Calculated properties

Formula; Method; Shortest interatomic distance across the interface [Å]; Interface dipole [eV]
LuPd(100)/Zn2V2O7(111); r2SCAN+rVV10; 2.06; -1.58